Simulation summary

At the PBE0 level, K2ReH9 [P-62m] shows a calculated band-gap energy of 7.18 eV.